Simulation summary

## Ti8Rh in I4/mmm
rVV10 results
energy of formation: -0.14 eV per atom

## tetragonal Ta₅VCr₂ in #139, biaxially strained by +4.5% in the (110) plane, cell otherwise fixed
HSEsol results
remark: doubtful: the average over energy may be far from the value at the Fermi level itself, and can even change the other way
density of states within about 0.2 eV of the Fermi level: 0.901 states/eV per atom

## monoclinic CdSnAsSb in #9, uniaxially strained by +1% along [001]
mBJ results
remark: doubtful: the gap is so narrow that the bands may be crossed or inverted
calculated band gap: 0.12 eV

## monoclinic CaPdSi in #14
MS0 results
density of states within about 0.4 eV of the Fermi level: 0.358 states/eV per atom

## Y3IrAl3SnGe in P-6, +1.5% uniaxial strain along [11-20]
PBEsol results
density of states within about 0.2 eV of the Fermi level: 0.262 states/eV per atom
energy relative to the unstrained cell: 1.806 meV/atom
uniaxial stress, positive in tension: 1.898 GPa

## hexagonal GeAt₂ in #186
HSE06 results
mean electron mass: 0.19 electron masses

## A15 Mo₃Pt
LDA results
density of states within about 0.2 eV of the Fermi level: 0.989 states/eV per atom

## tetragonal CsRbK₂Ca₄As₄ in #107
SevenNet-l3i5 (machine-learned potential) results
volume: 35.4 Å³ per atom

## BaRhO6I in P312
vdW-DF results
hole mass (harmonic mean over directions): 1.797 m_e

## tetragonal ZnRhCo₂C in #123
LDA results
density of states within about 0.2 eV of the Fermi level: 0.837 states/eV per atom
spin polarisation near the Fermi level: -44.53 %
largest spin moment on one atom: 0.428 μB

## cubic InTi₄NiSe₈ in #216
vdW-DF2 results
net moment: 0.19 μB per atom

## rhombohedral RbFeF₆ in #148
r2SCAN results
bulk modulus: 19 GPa

## rhombohedral C₃I₃As₃ in #167, under 3 GPa
LDA results
hole mass (harmonic mean over directions): 0.637 m_e

## 1T-tantalum ditelluride in #164
HSE06+D3(BJ) results
energy of formation: -0.41 eV per atom

## P2O2Te in I4/mmm
PBEsol results
density: 5.356 g/cm³
mean distance to the nearest neighbour: 2.230 Å
lattice constant a: 3.483 Å
lattice constant c: 11.33 Å
mean distance from the P site to its 4 nearest neighbours: 2.025 Å

## Cu3Au-type Mn₃Ge, ε_biax = +1.6% in the (111) plane
GAM results
volume: 15.4 Å³ per atom

## orthorhombic Fe₃Ir₃Co₈ in #65, uniaxially strained by -1.5% along [010]
PBEsol results
density of states within about 0.4 eV of the Fermi level: 1.321 states/eV per atom
spin polarisation near the Fermi level: -18.27 %
largest spin moment on one atom: 2.516 μB
energy relative to the unstrained cell: 1.540 meV/atom
uniaxial stress, positive in tension: -2.753 GPa

## monoclinic TiV₃O₈ in #6, under +3.6% shear between [100] and [010]
HSEsol results
calculated band gap: 2.03 eV

## La8As4Sb3P in I4/mmm, +3% uniaxial strain along [001]
PBEsol results
energy relative to the unstrained cell: 11.24 meV/atom
uniaxial stress, positive in tension: 3.844 GPa

## monoclinic C₃Br₅AuClN in #11
DSH results
remark: doubtful: the cell's symmetry or starting geometry may have kept it from a lower structure
calculated smallest direct gap: 5.411 eV

## monoclinic Zr₂Ta₂Ge₃ in #12
r2SCAN results
mean distance from the Ta site to its 4 nearest neighbours: 2.704 Å

## Y2TaNbO8 in P-1
r2SCAN results
volume: 12.3 Å³ per atom

## cubic Sc₄C₃ in #220
PBEsol results
calculated smallest direct gap: 0.177 eV

## Ta5Cr2 in R-3m, +0.75% biaxial strain in the (0001) plane
optPBE-vdW results
density of states within about 0.2 eV of the Fermi level: 1.119 states/eV per atom
energy relative to the unstrained cell: 1.695 meV/atom
mean in-plane stress, positive in tension: 2.245 GPa

## monoclinic MgCd₃Se₄ in #11
optPBE-vdW results
volume: 23.4 Å³ per atom

## rhombohedral Fe₆CdSi in #166
PBEsol results
volume: 11.8 Å³ per atom

## TaSn3Se8 in P3m1
LDA results
remark: doubtful: the average over energy may be far from the value at the Fermi level itself, and can even change the other way
density of states within about 0.4 eV of the Fermi level: 0.239 states/eV per atom

## O2BrF in Cc, at 2 GPa
HSE06+D3 results
lattice constant a: 8.795 Å
lattice constant b: 5.033 Å
lattice constant c: 6.224 Å
density: 3.581 g/cm³
mean distance to the nearest neighbour: 1.649 Å
shortest distance from Br to its first shell of neighbours: 1.590 Å

## Ca2Ti2As2OCl2 in I4/mmm, +0.75% biaxial strain in the (001) plane
HSE06 results
largest spin moment on one atom: 0.868 μB

## tetragonal Ti₂IrPtNi₂Tl₂ in #115
HSE06 results
density of states within about 0.2 eV of the Fermi level: 0.576 states/eV per atom

## La2YAlO6 in R-3
r2SCAN results
hole mass (harmonic mean over directions): 1.459 m_e

## orthorhombic CaSc₂O₄ (calcium scandate) in #62, under 10 GPa
HSE06 results
calculated smallest direct gap: 5.198 eV